DFT results

According to DFT-HSE06, V_O + 2 F near the a-HfO$_2$/a-InGaZnO$_4$ interface (d$_{int}$ = 6.3 Å (in a-InGaZnO$_4$, from interface #1)) (remark: one site in one model; a nearby site is lower; a lower state of another sort isn't counted; a lower structure may be missing; not checked against measurements) has a dissociation energy into 2 separate interstitial F atoms 5.0 Å into amorphous InGaZnO$_4$ (positive if bound), Fermi level at the valence band maximum of amorphous InGaZnO$_4$ of 2.43 eV and an energy gained by binding 2 separate interstitial F atoms from 5.0 Å into a-InGaZnO$_4$ (positive if bound), E$_F$ at the middle of the a-InGaZnO$_4$ band gap of 2.43 eV.